Formula; Case; Theory; Remark; Result
bare Si(100) p(2×2) surface with tilted dimers; "S atom (in C2H5S; bonded to C, and to Si of the surface) of reacted EtSH (split into C2H5S (on Si) and H (on Si)), adsorption density 0.85 nm⁻²"; r²SCAN+rVV10; other products may be lower; "internuclear distance of the sulfur-carbon bond 1.84 Å; adsorbate–surface S–Si bond length 2.14 Å; height z (z = 0 at the top heavy atom of the adsorbate-free surface) 1.6 Å"
tetragonal HfO2; substitutional Au impurity at the Hf site (Au_Hf); HSE06; this charge state isn't settled; "distance between Au and its nearest neighbor O in the +3 charge state 1.92 Å; displacement of Au from the lattice site in charge state +3 0.28 Å; distance between Au and its nearest neighbor O in the +1 charge state 1.96 Å; displacement of Au from the lattice site in charge state +1 0.47 Å; distance between Au and its nearest neighbor O in the -1 charge state 1.96 Å; displacement of Au from the lattice site in charge state -1 0.42 Å"
amorphous Al2O3 with 7.2 OH per nm²; "MoCl5 adsorbed on a full inhibitor layer of phenol (bound by phenol + OH* → C6H5O* + H2O; 3.6 per nm²), less one molecule per cell,, 1.11 nm² cell, gas at 10 Pa"; transition-state theory on rev-vdW-DF2//r²SCAN+rVV10; "not checked against measurements; one patch of a glass that a learned potential made; the slab has a lower form; with estimated vibrations"; log10 of the equilibrium fractional coverage by the intact molecule at 400 °C, ignoring reactions -5.2
clean W(110); C atom (bonded to 2 H, O and C) of intact adsorbed EtOH, adsorption density 0.88 nm⁻²; r²SCAN on r²SCAN+rVV10 geometries; -; "Q_Bader of C (ground state) 0.47 e; Bader charge on C in the core-hole state, including the charge of the hole -0.64 e; Bader electron gain ΔN of the adsorbate in response to core ionization (overestimates the transferred charge) 0.44"